Simulation summary

With HSE06, we obtain for neutral Teᵢ in ZrPtSe₂Te₂ [P-3m1] (24-atom simulation cell) a density of states within about 0.4 eV of the Fermi level of 0.290 states/eV per atom.

Calculations on In2GaAsSb2 [I-4m2] with r²SCAN yield a lattice constant a of 4.422 Å and a lattice constant c of 18.94 Å.

Calculations on neutral v_Sb (next to 2 Sc and 4 Y) in Y₅Sc₃Sb₈ [R-3m] (32 atoms per supercell, pure elements as reference) with r²SCAN+D3(BJ)+SOC (remark: doubtful: it includes the strain energy of another functional's geometry) yield a defect formation energy of 3.60 eV.

Calculations on chalcopyrite CdSnAs2 [I-42d] with r²SCAN yield a lattice constant a of 6.154 Å and a lattice constant c of 12.01 Å. When it is measured, a = 6.092 Å (chalcopyrite, X-ray diffraction).

With PET-OMat-S (machine-learned potential), we obtain for AgSbTe [C2/m] a bulk modulus of 28 GPa.

With r²SCAN+D3(BJ), we obtain for neutral v_Ti (site 3 of 3) in H₂Ti₆O₁₃ [C2/m] (42-atom simulation cell) a net spin moment of the cell of 2 μB and a largest spin moment on one atom of 0.693 μB.

With r²SCAN+rVV10, we obtain for Ca₅MnP₄ [Cm] (remark: not the ground state) a largest spin moment on one atom of 4.234 μB.

Calculations on the (110) ScIrCoGa surface [F-43m] (d_slab = 10.7 Å) with LDA (remark: doubtful) yield a spin polarisation near the Fermi level of -3.84 %.

Calculations on Lu_Ti (11-fold site) in Ti₂Sn [P6₃/mmc] (4.17% Lu substitution) with r²SCAN+SOC (remark: doubtful: the average over energy may be far from the value at the Fermi level itself, and can even change the other way) yield a density of states within about 0.4 eV of the Fermi level of 0.816 states/eV per atom.

With r²SCAN, we obtain for the (010) Pd₃Ni₂ surface [C2/c] (d_slab = 13.1 Å) a mean distance to the nearest neighbour of 2.553 Å, a distance between the film's outermost nuclei of 11.96 Å and a shortest distance between two atoms of 2.443 Å.

Calculations on N_S (site 8 of 8) in Hf₂ZrTiS₈ [P1] (1 in every 16 substituted) with HSE06+D3(BJ) (remark: doubtful: it includes the strain energy of another functional's geometry) yield a substitution energy of 2.19 eV.

With optB88-vdW, we obtain for Cd_Au in Au₄Cu₄Ge [I4/mmm] (1 in every 12 substituted) (remark: doubtful: it includes the strain energy of another functional's geometry) a substitution energy of 0.04 eV.